Computed values

At the r²SCAN level, hexagonal Th₂CoSi₃ [No. 191] shows an E_f of -0.8 eV atom⁻¹.

According to r²SCANh, triclinic Ca₁₅Ga(BO₃)(SeO₃)₁₅ [No. 1] has an E_f of -2.0 eV atom⁻¹.

At the r²SCAN level, TlNbO3 [P4mm] shows an E_f of -2.3 eV atom⁻¹.

According to PBE0, Zr2W2C3 [C2/m] has an E_f of -0.6 eV atom⁻¹.